Q: What does DFT (PBE) give for substitutional P on the S site (PS) (site 2 of 3) in wurtzite-stannite CdCu2GeS4 (1 in 16)?
A: The ΔE_sub is 1.12 eV.

Task: estimate the MACE-MPA-0 (machine-learned potential) result for substitutional Zn on the Al site (ZnAl) in Sc2InAl2N5 (scandium indium aluminum nitride) (R-3m, no. 166) (1 in 8).
Answer: ΔE_sub 2.90 eV

Q: What does WC give for substitutional N on the O site (NO) in CuO (copper oxide) (P4_2/mmc, no. 131) (1 in 16) (remark: doubtful: it includes the strain energy of another functional's geometry)?
A: The ΔE_sub is 2.24 eV.

Q: What does DFT (PBE) give for substitutional In on the Ti site (InTi) in δ-TiN (1 in 16)?
A: The ΔE_sub is 5.98 eV.

Task: estimate the PBE+D3(BJ) result for substitutional Re on the Mo site (ReMo) (site 1 of 3) in Mo2S3Se (P-6m2, no. 187) (1 in 12).
Answer: ΔE_sub 1.63 eV

Task: estimate the rVV10 result for substitutional I on the S site (IS) (site 3 of 5) in ZrHf3S5Se3 (Pm, no. 6) (1 in 10) (remark: doubtful: it includes the strain energy of another functional's geometry).
Answer: ΔE_sub 0.88 eV

Q: What does DFT (PBEsol) give for substitutional B on the C site (BC) (site 2 of 2) in MoTiCN (P3m1, no. 156) (1 in 8)?
A: The ΔE_sub is 0.77 eV.

Task: estimate the DFT (PBEsol) result for substitutional S on the Se site (SSe) in ZnCd2SeTe2 (P3m1, no. 156) (1 in 4).
Answer: ΔE_sub -0.03 eV

Q: What does PBE+D3(BJ) give for substitutional P on the Se site (PSe) (next to 2 Mo and 1 W) in MoWS3Se (Pm, no. 6) (1 in 4)?
A: The ΔE_sub is 1.27 eV.

Task: estimate the PET-OMat-S (machine-learned potential) result for substitutional Ge on the B site (GeB) in B2S2Te (I4_1md, no. 109) (1 in 12).
Answer: ΔE_sub 0.74 eV

Q: What does SevenNet-l3i5 (machine-learned potential) give for substitutional Ta on the Zr site (Ta_Zr) in cubic Laves phase V2Zr (1 in 8)?
A: The ΔE_sub is -0.49 eV.

Task: estimate the DFT (PBEsol) result for Al substituting for Ge (site 1 of 2) in HfZrGe2O8 (I-4m2) (1 in 6).
Answer: ΔE_sub -0.73 eV

Task: estimate the DFT (PBE) result for substitutional Hg on the Ga site (HgGa) (site 1 of 2) in In3Ga2AlP6 (indium gallium aluminum phosphide) (P3m1, no. 156) (1 in 6) (remark: doubtful).
Answer: ΔE_sub 1.70 eV

Task: estimate the DFT (PBEsol) result for substitutional Ge on the P site (GeP) in β-ZrBaP2O8 (1 in 6).
Answer: ΔE_sub 5.27 eV

Task: estimate the PET-OMat-S (machine-learned potential) result for Te substituting for Sb in MgAgSb (I-4m2) (under +1.2% of biaxial strain in the (001) plane, 1 in 8) (remark: doubtful).
Answer: ΔE_sub -0.09 eV

Q: What does DFT (PBEsol) give for substitutional Ge on the As site (GeAs) (site 1 of 2) in Ga5PAs4 (Cm, no. 8) (1 in 12) (remark: doubtful)?
A: The ΔE_sub is 1.09 eV.

Task: estimate the r2SCAN+D3(BJ)-ATM result for substitutional N on the C site (NC) in Ti3AlC (titanium aluminum carbide) (R-3m, no. 166) (1 in 7) (remark: doubtful: it includes the strain energy of another functional's geometry).
Answer: ΔE_sub -1.82 eV

Q: What does r2SCAN meta-GGA give for substitutional Zn on the Al site (ZnAl) (next to 8 Al, 3 Mo and 1 Ti) in TiMoAl6 intermetallic (C2/m, no. 12) (1 in 18)?
A: The ΔE_sub is 0.26 eV.

Q: What does DFT-LDA give for substitutional Se on the As site (SeAs) (6-fold site) in As2S3 (C2/m, no. 12) (1 in 12) (remark: doubtful: it includes the strain energy of another functional's geometry)?
A: The ΔE_sub is 1.51 eV.

Task: estimate the PET-OMAD-S (machine-learned potential) result for substitutional Ge on the Bi site (GeBi) in wittichenite BiCu3S3 (1 in 4).
Answer: ΔE_sub 0.23 eV

Task: estimate the SCAN result for substitutional P on the O site (PO) in Bi2O2S (I4/mmm, no. 139) (1 in 10) (remark: doubtful: it includes the strain energy of another functional's geometry).
Answer: ΔE_sub 5.48 eV

Task: estimate the DFT-LDA result for Br substituting for I (next to 3 Mn) in PbMnI4 (R-3m) (1 in 16) (remark: doubtful: it includes the strain energy of another functional's geometry).
Answer: ΔE_sub -0.34 eV

Q: What does MACE-MPA-0 (machine-learned potential) give for Ca substituting for Lu in LuF3 (P-3m1) (under +1.2% of biaxial strain in the (0001) plane, 1 in 9)?
A: The ΔE_sub is 3.32 eV.

Task: estimate the MACE-MPA-0+D3(BJ) (machine-learned potential) result for substitutional Re on the Mo site (ReMo) (site 3 of 4) in Mo4S7Se (Pm, no. 6) (1 in 8).
Answer: ΔE_sub 1.25 eV